Simulation summary

Crystal  Symmetry  System  Method  net spin moment [μ_B/atom]
cubic ZrMn4In intermetallic  F-43m  ↑↑↓↓  HSE06 hybrid DFT  0.00